Computed values

conversion of SiF$_{3}$(AsH$_{2}$) and H$_{2}$O to SiF$_{3}$(OH) and AsH$_{3}$ in an aqueous medium, solutes in molecular (undissociated) form, 1 M in pure water, implicit solvation only
functional: ωB97M-V/SMD//B3LYP-D4
remark: checked against only a few measurements
ΔG at 25 °C: -80.6 kJ mol⁻¹
electronic reaction energy: -65.0 kJ mol⁻¹

conversion of NH$_{2}$OH and SiH$_{2}$(OH)(AsH$_{2}$) to SiH$_{2}$(OH)(ONH$_{2}$) and AsH$_{3}$ in an aqueous medium, solutes in molecular (undissociated) form, 1 M in pure water, implicit solvation only
functional: LC-ωPBE-D3(BJ)/SMD//B3LYP-D4
remark: checked against only a few measurements
ΔG at 25 °C: -61.8 kJ mol⁻¹

H3PO4 + AlCl2(NH2)(H2O) reaction leading to NH3 + P(O)(OH)2(OAlCl2(H2O)) in an aqueous medium, 1 molar in pure water, molecules treated as undissociated, explicit solvent omitted
functional: ωB97M-V/SMD//B3LYP-D4
remark: checked against only a few measurements
ΔG at 25 °C: 3.2 kJ mol⁻¹
electronic reaction energy: -4.5 kJ mol⁻¹

the aqueous reaction NH2OH + Si2H6 → SiH2(ONH2)(SiH3) + H2, undissociated molecules at 1 mol/L in pure water, no explicit solvent
functional: PBE0-D3(BJ)/SMD//B3LYP-D4
remark: checked against only a few measurements
ΔG at 25 °C: -31.2 kJ mol⁻¹

aqueous reaction H2O + H10Si5 (SMILES [SiH2]1[SiH2][SiH2][SiH2][SiH2]1) → SiH2(OH)(SiH2SiH2SiH2SiH3), solutes in molecular (undissociated) form, 1 M in pure water, implicit solvation only
functional: PBE0-D3(BJ)/SMD//B3LYP-D4
remark: checked against only a few measurements
ΔG at 25 °C: -34.1 kJ mol⁻¹

conversion of H$_{2}$O$_{2}$ and Hf(OH)$_{3}$(OHfF$_{3}$) to HfF$_{3}$(OOH) and Hf(OH)$_{4}$ in an aqueous medium, solutes in molecular (undissociated) form, 1 M in pure water, implicit solvation only
functional: DLPNO-CCSD(T)/CBS//B3LYP-D4 plus ωB97M-V/SMD solvation
remark: checked against only a few measurements
ΔG at 25 °C: 11.1 kJ mol⁻¹

the aqueous reaction H2O2 + Ti(OH)(OSiH3)3 → Ti(OH)(OOH)(OSiH3)2 + SiH3(OH), undissociated molecules at 1 mol/L in pure water, no explicit solvent
functional: LC-ωPBE-D3(BJ)/SMD//B3LYP-D4
remark: checked against only a few measurements
ΔG at 25 °C: 20.4 kJ mol⁻¹

the aqueous reaction S(O)2(OH)(OOH) + GeH(OH)(GeH3)2 → H2SO4 + GeH(OH)(GeH3)(OGeH3), undissociated molecules at 1 mol/L in pure water, no explicit solvent
functional: PBE0-D3(BJ)/SMD//B3LYP-D4
remark: checked against only a few measurements
ΔG at 25 °C: -372.7 kJ mol⁻¹

the aqueous reaction H3PO4 + Sn(OH)3(OSiF3) → SiF3(OP(O)(OH)2) + Sn(OH)4, undissociated molecules at 1 mol/L in pure water, no explicit solvent
functional: r2SCAN-D4/SMD//B3LYP-D4
remark: checked against only a few measurements
ΔG at 25 °C: 23.7 kJ mol⁻¹

reaction of Si(OH)$_{3}$(OSi(OSiH$_{3}$)$_{3}$) with H$_{2}$O in water to yield Si(OH)$_{4}$ and Si(OH)(OSiH$_{3}$)$_{3}$, solutes in molecular (undissociated) form, 1 M in pure water, implicit solvation only
functional: LC-ωPBE-D3(BJ)/SMD//B3LYP-D4
remark: checked against only a few measurements
ΔG at 25 °C: 7.8 kJ mol⁻¹

conversion of HF and Si(OH)$_{3}$(SiH$_{2}$F) to SiH$_{3}$F and SiF(OH)$_{3}$ in an aqueous medium, solutes in molecular (undissociated) form, 1 M in pure water, implicit solvation only
functional: r2SCAN-D4/SMD//B3LYP-D4
remark: checked against only a few measurements; the continuum hydrates HF too weakly
ΔG at 25 °C: -168.4 kJ mol⁻¹

aqueous conversion of CH$_{3}$C(O)OOH + SiF$_{3}$(SiH(SiH$_{3}$)$_{2}$) into CH$_{3}$COOH + SiF$_{3}$(OSiH(SiH$_{3}$)$_{2}$), solutes in molecular (undissociated) form, 1 M in pure water, implicit solvation only
functional: ωB97M-V/SMD//B3LYP-D4
remark: checked against only a few measurements
ΔG at 25 °C: -513.3 kJ mol⁻¹
electronic reaction energy: -519.9 kJ mol⁻¹

conversion of HF and Si(OH)$_{3}$(PH$_{2}$) to SiF(OH)$_{3}$ and PH$_{3}$ in an aqueous medium, solutes in molecular (undissociated) form, 1 M in pure water, implicit solvation only
functional: ωB97M-V/SMD//B3LYP-D4
remark: checked against only a few measurements; the continuum hydrates HF too weakly
ΔG at 25 °C: -132.1 kJ mol⁻¹
electronic reaction energy: -124.1 kJ mol⁻¹

aqueous conversion of H$_{3}$PO$_{4}$ + Ga(NH$_{2}$)$_{2}$(NH$_{3}$)(NHGa(NH$_{2}$)$_{2}$(NH$_{3}$)) into P(O)(OH)$_{2}$(OGa(NH$_{2}$)$_{2}$(NH$_{3}$)) + Ga(NH$_{2}$)$_{3}$(NH$_{3}$), solutes in molecular (undissociated) form, 1 M in pure water, implicit solvation only
functional: PBE0-D3(BJ)/SMD//B3LYP-D4
remark: checked against only a few measurements
ΔG at 25 °C: -127.7 kJ mol⁻¹

the aqueous reaction CH3C(O)OOH + H16GeO2Si9 (SMILES [OH][Ge]1([OH])[SiH]2[SiH2][SiH]3[SiH2][SiH]([SiH2]2)[SiH2][SiH]1[SiH2]3) → CH3COOH + H16GeO3Si9 (SMILES [OH][Ge]1([OH])[O][SiH]2[SiH2][SiH]3[SiH2][SiH]([SiH2]2)[SiH2][SiH]1[SiH2]3), undissociated molecules at 1 mol/L in pure water, no explicit solvent
functional: r2SCAN-D4/SMD//B3LYP-D4
remark: checked against only a few measurements
ΔG at 25 °C: -418.3 kJ mol⁻¹

H$_{3}$PO$_{4}$ + Al(OH)$_{2}$(AsH$_{2}$)(H$_{2}$O) → P(O)(OH)$_{2}$(OAl(OH)$_{2}$(H$_{2}$O)) + AsH$_{3}$ in water, solutes in molecular (undissociated) form, 1 M in pure water, implicit solvation only
functional: LC-ωPBE-D3(BJ)/SMD//B3LYP-D4
remark: checked against only a few measurements
ΔG at 25 °C: -118.6 kJ mol⁻¹

SiF(OH)$_{2}$(CH$_{3}$) + H$_{3}$PO$_{4}$ → CH$_{4}$ + SiF(OH)$_{2}$(OP(O)(OH)$_{2}$) in aqueous solution, solutes in molecular (undissociated) form, 1 M in pure water, implicit solvation only
functional: ωB97M-V/SMD//B3LYP-D4
remark: checked against only a few measurements
ΔG at 25 °C: -80.4 kJ mol⁻¹
electronic reaction energy: -87.7 kJ mol⁻¹

the aqueous reaction CH3COOH + Ti(OH)3(OTi(OH)3) → Ti(OH)3(OC(O)(CH3)) + Ti(OH)4, undissociated molecules at 1 mol/L in pure water, no explicit solvent
functional: DLPNO-CCSD(T)/CBS//B3LYP-D4 plus ωB97M-V/SMD solvation
remark: checked against only a few measurements
ΔG at 25 °C: 32.7 kJ mol⁻¹

the aqueous reaction H2O + SiF3(OHf(OH)3) → SiF3(OH) + Hf(OH)4, undissociated molecules at 1 mol/L in pure water, no explicit solvent
functional: ωB97M-V/SMD//B3LYP-D4
remark: checked against only a few measurements
ΔG at 25 °C: 28.6 kJ mol⁻¹
electronic reaction energy: 50.1 kJ mol⁻¹

aqueous reaction between SiF$_{3}$(N(CH$_{3}$)(SiH$_{3}$)) and H$_{2}$O yielding SiH$_{3}$(NHCH$_{3}$) plus SiF$_{3}$(OH), solutes in molecular (undissociated) form, 1 M in pure water, implicit solvation only
functional: PBE0-D3(BJ)/SMD//B3LYP-D4
remark: checked against only a few measurements
ΔG at 25 °C: -34.2 kJ mol⁻¹

HCl + Al(OH)2(PH2)(H2O) reaction yielding PH3 + AlCl(OH)2(H2O) in water, 1 molar in pure water, molecules treated as undissociated, explicit solvent omitted
functional: ωB97M-V/SMD//B3LYP-D4
remark: checked against only a few measurements
ΔG at 25 °C: -132.5 kJ mol⁻¹
electronic reaction energy: -130.8 kJ mol⁻¹

aqueous conversion of H$_{3}$PO$_{4}$ + Hf(OH)$_{3}$(NHHf(OH)$_{3}$) into P(O)(OH)$_{2}$(OHf(OH)$_{3}$) + Hf(OH)$_{3}$(NH$_{2}$), solutes in molecular (undissociated) form, 1 M in pure water, implicit solvation only
functional: ωB97M-V/C-PCM//B3LYP-D4
remark: checked against only a few measurements
ΔG at 25 °C: -79.1 kJ mol⁻¹

aqueous reaction H3PO4 + Si(OH)3(OSi(OH)(OSi(OH)3)2) → Si(OH)(OSi(OH)3)2(OP(O)(OH)2) + Si(OH)4, solutes in molecular (undissociated) form, 1 M in pure water, implicit solvation only
functional: LC-ωPBE-D3(BJ)/SMD//B3LYP-D4
remark: checked against only a few measurements
ΔG at 25 °C: 1.0 kJ mol⁻¹

conversion of CH$_{3}$C(O)OOH and SiH(NH$_{2}$)$_{2}$(SiH$_{3}$) to CH$_{3}$COOH and SiH(NH$_{2}$)$_{2}$(OSiH$_{3}$) in an aqueous medium, solutes in molecular (undissociated) form, 1 M in pure water, implicit solvation only
functional: ωB97M-V/C-PCM//B3LYP-D4
remark: checked against only a few measurements
ΔG at 25 °C: -547.5 kJ mol⁻¹